DFT results

Crystal & System & Method & Remark & Result \\
\hline
amorphous InGaZnO4 of low density (5.53 g/cm³) & O atom (neighbours Zn at 1.88 Å (which has 3 O), Ga at 1.89 Å (4 O), Zn at 2.07 Å (4 O), Zn at 2.09 Å (4 O); 2.21 Å from the defect) at an O vacancy (charge +2; the missing O was bonded to 2 Ga and 3 Zn; nearest metals Zn at 2.1 Å, Ga at 2.2 Å, Zn at 2.4 Å, Zn at 2.4 Å and Ga at 2.8 Å), 1 eV broadening, energy scale calibrated to ZnO's measured peak & r2SCAN with a full core hole & such values missed their lab check; a learned potential made the glass; includes a lasting rearrangement of the glass & O K-edge absorption onset at a cross section of 0.25 Mb 532.80 eV; intensity-weighted mean energy of the O K-edge absorption (528–548 eV) 538.62 eV; energy of the 1st of 2 peaks in the oxygen K-edge X-ray absorption spectrum 535.0 eV; hν at the 2nd of 2 O K-edge absorption maxima 541.9 eV \\
non-crystalline SiO$_2$ with 4.1 surface OH per nm² & reaction O-H* + (O)2Si(OEt)2* → (O)3Si(OEt)* + EtOH (later ligand exchange; following O-H* + Si(OEt)4 → O-Si(OEt)3* + EtOH and then O-H* + O-Si(OEt)3* → (O)2Si(OEt)2* + EtOH; the grafted Si is bonded to two O of the surface), surface supercell of 1.45 nm² & RPBE//r2SCAN+rVV10 & not checked against measurements; may be largely strain; one patch of a glass that a learned potential made & energy change of reaction, final state = separated products 1.03 eV; pre-desorption reaction energy (to adsorbed products) 0.92 eV; desorption energy E$_{des}$ (gaseous product) 0.11 eV \\